First-principles data

Within PBEsol on HSE06 geometries, the Va_N-F_O associate in sinoite (Si2N2O) (charge +1, spin 1/2, about C1 symmetry, nucleus: Si with 1 O at 1.61 Å and 2 N at 1.70 to 1.73 Å, with the most spin) (remark: this charge is never the stable one) is found to have a spin-up minus spin-down electron count in the atom's Voronoi cell of 0.229 electrons.
Within r2SCAN+rVV10, a single Ru adatom on one layer of pseudomorphic Ir on Ru(0001) (remark: not checked against measurements; functionals disagree on its spin; the added element's arrangement is assumed) is found to have a surface migration energy by the hopping mechanism, easiest direction of 0.252 eV.
the gas-phase dissociative electron attachment e⁻ + Mo(NtBu)2Cl → Mo(NtBu)Cl + NtBu⁻ was studied in B2GP-PLYP-D3(BJ)//ωB97X-D3(BJ) (remark: not checked against measurements; spin-contaminated), where its thermochemical threshold at 0 K equals 4.63 eV.
A Ga atom (bonded to 4 O; 3.96 Å from the defect) at an O vacancy holding one H (charge -1; as H on metal; the missing O was bonded to 1 Ga and 2 Zn; nearest metals Ga at 1.9 Å, Zn at 2.0 Å, Zn at 2.5 Å, Zn at 3.5 Å and Zn at 3.6 Å) in non-crystalline In–Ga–Zn oxide with [In]:[Ga]:[Zn] = 1:1:4 was studied in HSE06 on r2SCAN geometries (remark: such values missed their lab check; a learned potential made the glass; metals trap two of the electrons, and in HSE06 such forms are almost never as stable as charge +1; includes a lasting rearrangement of the glass), where its ⁷¹Ga QCC (C_Q) equals 15.6 MHz.
An In atom (bonded to 5 O at 2.05 to 2.59 Å) in low-density amorphous InGaZnO4 (5.53 g/cm³) (defect-free, quenched sample 8) was studied in LAK on r2SCAN geometries (remark: such values missed their lab check, which had only other elements; a learned potential made the glass; the sign means little, as η is near 1), where its C_Q(¹¹⁵In) equals -276 MHz.
a vacuum-separated HfO2 (-101) slab containing 8 cation layers and constructed from the monoclinic structure (space group P21/c) (with 3 H2O taken up on each face per 35 Å² cell) was studied in r2SCAN+rVV10 (remark: not checked against measurements; sensitive to the arrangement of H), where its layer-averaged bond length for cation layer 1 (layer 1 at the face with the higher vacuum level) equals 2.130 Å, its layer-averaged bond length for cation layer 2 (layer 1 at the face with the higher vacuum level) equals 2.128 Å, its layer-averaged bond length for cation layer 3 (layer 1 at the face with the higher vacuum level) equals 2.125 Å, its layer-averaged bond length for cation layer 4 (layer 1 at the face with the higher vacuum level) equals 2.124 Å, its layer-averaged bond length for cation layer 5 (layer 1 at the face with the higher vacuum level) equals 2.124 Å and its layer-averaged bond length for cation layer 6 (layer 1 at the face with the higher vacuum level) equals 2.122 Å.
Si* on Si-terminated CoSi2(111) (1.12 nm² cell) was studied in r2SCAN+rVV10//rev-vdW-DF2 (remark: not checked against measurements; lies above a mixture of thinner and denser layers in rev-vdW-DF2), where its mean energy of formation per adsorbate from SiH4(g) and H2(g) at 2.7 per nm² equals -0.26 eV, its mean energy of formation per adsorbate from SiH4(g) and H2(g) at 5.4 per nm² equals -0.08 eV, its mean energy of formation per adsorbate from SiH4(g) and H2(g) at 8.1 per nm² equals -0.16 eV, its mean energy of formation per adsorbate from SiH4(g) and H2(g) at 10.8 per nm² equals -0.17 eV and its mean energy of formation per adsorbate from SiH4(g) and H2(g) at 13.5 per nm² equals -0.24 eV.
TiO2 in the rutile structure with Si occupying 1 of the Ti sites in 8 formula units ((110) film clamped to the lattice of IrO2, space group Cm, the ideal rutile cell's axes a ≤ b, single domain at 0 K and fixed strain) was studied in r2SCAN+rVV10 with PBEsol's Born charges and ε∞ (remark: this method missed its lab check; for one orientation of the dopants; the cell is polar, so this may be a frozen ferroelectric's response; undoped rutile TiO2 comes out much too soft), where its orientationally averaged static dielectric constant equals 56.8, its static dielectric constant perpendicular to the film equals 62.0, its static dielectric constant along a equals 62.3, its b-axis static dielectric constant equals 62.3 and its zero-frequency relative permittivity for E ∥ c equals 45.9.
Within HSE06, a C dangling bond (backed by three C, a C on a Si site of the top layer) with added OH near the interface of SiO2 on the polar faces of 4H-SiC (model 4) (1.1 Å into the 4H-SiC from interface 1, the Si face, (0001), of 4H-SiC against SiO2) (remark: one site in one model; the site was built around H, so may be tight; a lower structure may be missing; not checked against measurements) is found to have a passivation reaction energy (negative if exothermic) exchanging atoms with O2 molecules and H2 molecules (Fermi level at mid-gap of 4H-SiC) of -3.29 eV and a passivation reaction energy (negative if exothermic) from H2O, releasing 1/2 H2 (Fermi level at mid-gap of 4H-SiC) of -0.68 eV.
Within HSE06 (partly with r2SCAN force constants) + T-matrix and Boltzmann transport, the point defect Ga_Si in Si (charge -1, no free-carrier scattering, 1e20 defects/cm³) (remark: the same calculation in r2SCAN missed its lab check on dopants that give free carriers) is found to have a lattice thermal conductivity suppression (1 − κL/κL,0) at room temperature of 42 % and an increase in thermal resistivity at room temperature of 4.1 m K/kW.
Within ωB97M(2)//PBE0-D3(BJ), the gas-phase reaction LaCl3(PMe3) → LaCl3 + PMe3 (remark: not checked against measurements) is found to have a bond dissociation enthalpy (BDE) at 298 K of 118.4 kJ mol⁻¹.
Within r2SCAN + Boltzmann transport with electron-phonon scattering, Pd3Pb (space group Pm-3m) (remark: this method missed its lab check on Hall coefficients for a constant mean free path) is found to have a normal Hall coefficient at 295 K (low field, negative for n-type conduction) of 80.0 ×10⁻¹⁰ m³/C and a phonon-limited Hall mobility μH at 295 K of 280 cm²/(V s).
Cl on Al's site in Al3Ta (space group I4/mmm) (the 2b Al site, D022 structure) was studied in r2SCAN (remark: not checked against measurements), where its formation energy above that of the most favorable Cl site, at the Al-rich extreme where the formation energy of a native defect falls to zero equals 2.98 eV, its formation energy above that of the most favorable Cl site, at the Ta-rich extreme where the formation energy of a native defect falls to zero equals 0.00 eV and its ΔEf relative to the most stable Cl site (midpoint chemical potentials) equals 1.33 eV.
Within r2SCAN, the bound Cl–vacancy pair, with the vacancy on the Ti site, in TiAl3 (space group I4/mmm, #139) (Cl next to 3 Ti and 9 Al, one Al atom moved from its own site to a site of Ti) is found to have a closest Cl-Ti contact of 2.42 Å, a closest Cl-Al contact of 2.92 Å and a Cl–vacancy distance (vacancy on the nearest ideal Al site) of 0.17 Å.
an Cu atom inserted into amorphous Nb2O5 (charge +1, mean over cells) was studied in DD-PBE0 on r2SCAN geometries (remark: not checked against measurements; a learned potential made the glass), where its Em for migration 10 Å away from the lowest-energy site equals 0.82 eV.
Within RPBE//rev-vdW-DF2, the decomposition of adsorbed Al(N(CH3)2)Cl to surface-bound Al(N(CH3)2) and an adsorbed chlorine atom on the Al/Ni-terminated (110) surface of NiAl is found to have an activation energy (Ea) relative to the adsorbed reactant state of 0.82 eV.
the GaAs(110)-supported Mo_2 cluster (bare support) (lowest form found, including any reaction with the surface) was studied in r2SCAN+rVV10 (remark: it reacts with the surface, and a lower structure may well be missing), where its d_min(Mo-Mo) in the cluster equals 2.23 Å, its shortest distance to a surface As atom equals 2.52 Å, its Bader net charge on the supported cluster (positive = electron-deficient) equals 1.01 e, its net spin magnetisation of the cluster by Hirshfeld partitioning equals 0.0 μB and its E_adh (vs. isolated cluster at its as-adsorbed geometry, positive if bound) equals 4.56 eV.
Within LAK ΔSCF on r2SCAN geometries, an In atom (with a share of the trapped electrons; neighbours O at 2.04, 2.06, 2.17 and 2.36 Å; nearest metal Ga at 2.66 Å; 1.77 Å from the defect) at an O vacancy (charge 0; the missing O was bonded to 3 In and 1 Ga; nearest metals Ga at 1.6 Å, In at 1.8 Å, In at 2.4 Å, In at 2.7 Å and In at 3.4 Å) in non-crystalline In–Ga–Zn oxide with [In]:[Ga]:[Zn] = 3:1:1 (remark: not checked against measurements; a learned potential made the glass) is found to have an EB(In 3d) − ⟨EB(In 3d, defect-free film)⟩ of -0.22 eV.
an adsorbed CH3O layer on the Si-terminated (021) surface of C49-phase TiSi2 (lattice constants a < c < b) (1.36 nm² cell) was studied in r2SCAN+rVV10//rev-vdW-DF2 (remark: not checked against measurements), where its mean formation energy per adsorbate at 0.7 per nm², referenced to CH4(g), H2O(g) and H2(g) equals -0.39 eV, its mean formation energy per adsorbate at 3.7 per nm², referenced to CH4(g), H2O(g) and H2(g) equals -0.20 eV, its mean formation energy per adsorbate at 5.2 per nm², referenced to CH4(g), H2O(g) and H2(g) equals -0.09 eV and its mean formation energy per adsorbate at 7.4 per nm², referenced to CH4(g), H2O(g) and H2(g) equals 0.02 eV.
Within r2SCAN ΔSCF on HSE06 geometries, a Hf atom (bonded to 6 O at 1.98 to 2.17 Å; 2.2 Å into the amorphous HfO2 from the interface) in a stack of HfO2 film on the Si(001) substrate (remark: atoms' shifts narrowly missed their lab check; one small model of the interface; the frozen core made Hf's shifts 21% too large in test molecules) is found to have a Hf 4f binding energy shift relative to the average inside the amorphous HfO2 of -0.16 eV.
The 24 Ga atoms in non-crystalline In–Ga–Zn oxide with [In]:[Ga]:[Zn] = 3:2:1 (defect-free, quenched sample 1) was studied in r2SCAN (remark: not checked against measurements; a learned potential made the glass), where its mean initial-state Ga 1s BE shift of the 16 atoms with 4 O nearest neighbors (vs. the overall Ga mean) equals 0.05 eV and its mean initial-state Ga 1s BE shift of the 8 atoms with 5 O nearest neighbors (vs. the overall Ga mean) equals -0.11 eV.
Within one-shot HSE06 on r2SCAN+rVV10 orbitals and geometries, a vacuum-separated HfO2 (-111) slab containing 6 cation layers and constructed from the monoclinic structure (space group P21/c) (bare, doped with 1 Ta for Hf and 1 N for O per 44 Å² cell, dopants in the middle layers) (remark: not checked against measurements; the k-mesh can miss a band edge) is found to have a surface ionization potential on the side where the vacuum level lies higher of 7.60 eV, an ionization energy (IE) on the side with the lower vacuum energy of 7.45 eV, a χ (face with higher E_vac) of 2.57 eV, an electron affinity (EA) on the lower-vacuum-level side of 2.41 eV and a theoretical electronic band gap (counting any surface states) of 5.03 eV.
Within HSE06 on r2SCAN+rVV10 geometries, w-ZnO:Mg with Mg at 50% of cation sites ((0001) film at 0% biaxial strain, one quasi-random Zn24Mg24O48 cell, uniform polarization reversal through the layered hexagonal structure) (remark: not checked against measurements) is found to have a polarization reversal barrier of 206.7 meV per formula unit.
the reaction Al(MeCp)(CH3)* → Al(CH3)* + (MeCp)* on Al/Sc-terminated Al3Sc(111) was studied in optB88-vdW//rev-vdW-DF2 (remark: the same calculation in rev-vdW-DF2 missed its lab check; the saddle has no imaginary mode on a rigid slab), where its activation energy (Ea) relative to the adsorbed reactant state equals 0.13 eV.
Within ωB97M(2)//PBE0-D3(BJ), the gas-phase reaction Al(CH3CH(CH2)CH3)2(CH2CHCH2) → AlH(CH3CH(CH2)CH3)(CH2CHCH2) + CH3C(CH2)CH3 (remark: the same calculation in ωB97M-V missed its lab check) is found to have a heat of reaction, ΔH, at 298 K of 101.7 kJ mol⁻¹.
gaseous Mo(OH)4⁻ (quartet, anion of: tetrahydroxomolybdenum) was studied in r2SCAN-D4//ωB97X-D3(BJ) (remark: a ground state's spin is unsure), where its doublet–quartet electronic energy gap (ED − EQ) equals 0.20 eV.
HF-induced Ge–H bond breaking in the SiGe model cluster GeH(SiH3)F–H in water (3 further explicit waters, etchant at 1 mol/L, an alternative to the lowest path found, direct path with no adduct) was studied in PBE0-D3(BJ)/SMD//B3LYP-D4 (remark: this method missed its lab check; ωB97M-V's barriers for Ge and SiGe are far above those from measured etch rates), where its Gibbs free energy of activation ΔG‡ at 25 °C for the greatest climb from the reactants or any previously reached minimum equals 121.3 kJ mol⁻¹.
The etch step CHF3(g) → CF2 (near the surface, with no covalent bond to it) + F (on 1 Ti) + H (on 1 O) (CHF3 breaking its C-F bond) on bare anatase TiO2 (001) slab (1.28 nm² cell) was studied in HSE06-D3(BJ)//r2SCAN+rVV10 (remark: not checked against measurements; a higher saddle may lie on the way; the saddle covers only a later part of the step; the saddle covers only part of the step), where its reverse reaction barrier equals 0.22 eV.
Within transition-state theory on rev-vdW-DF2//r2SCAN+rVV10, (cyclopentadienyl)tris(dimethylamido)hafnium adsorbed on a full inhibitor layer of butylamine (bound by BuNH2 → C4H11N*; 1.7 per nm²), less one molecule per cell, on amorphous Si3N4 with 4.3 NH2 and 4.3 NH per nm² (1.16 nm² cell, gas at 10 Pa) (remark: not checked against measurements; one patch of a glass that a learned potential made; the slab has a lower form; with estimated vibrations) is found to have a log10 θeq of the intact molecule at 250 °C, neglecting reactions of -5.9.
Within transition-state theory on rev-vdW-DF2//r2SCAN+rVV10, the reaction Hf(OtBu)4 → C16H35HfO4* + H* (by C-H scission; Hf(OtBu)4 = tetrakis(tert-butoxo)hafnium) at a full inhibitor layer of pyridine (bound by pyridine → C5H4N* + ½ H2; 4.7 per nm²) on clean W(110) (1.48 nm² cell, gas at 10 Pa) (remark: not checked against measurements; assumes that the H is carried off; the inhibitors move aside, over an unknown barrier; with estimated vibrations) is found to have a base-10 logarithm of the per-site net rate in s⁻¹ at 150 °C, assuming no competing reactions of -33.5, a base-10 logarithm of the per-site net rate in s⁻¹ at 250 °C, assuming no competing reactions of -28.5 and a base-10 logarithm of the per-site net rate in s⁻¹ at 350 °C, assuming no competing reactions of -25.1.
Within ωB97M-V/SMD//B3LYP-D4, the aqueous cleavage of the Hf-N bond of Hf(OH)3-NH2 (a cluster model of the oxidised surface of a nitride of Hf) by acid hydrolysis with H3O⁺ (3 further explicit waters, etchant at 1 mol/L, hydrolysis) (remark: this method missed its lab check; the metal has fewer neighbors than in many solids, so may react far more easily than its film; the metal may hold too few waters; ωB97M-V's barriers on metals are below measured ones) is found to have a Gibbs free energy of activation ΔG‡ at 25 °C for the greatest climb from the reactants or any previously reached minimum of 52.4 kJ mol⁻¹ and a log10 of the reaction rate per bond in 1/s from the Eyring equation at 25 °C with 1 M etchant of 3.6.
Within transition-state theory on r2SCAN+rVV10, HfCl4 adsorbed on a full inhibitor layer of acetic acid (bound by AcOH → C2H3O2* + ½ H2; 7.2 per nm²) on clean Pt(111) (1.67 nm² cell, gas at 10 Pa) (remark: not checked against measurements; with estimated vibrations) is found to have a log10 θeq of the intact molecule at 250 °C, neglecting reactions of -10.0.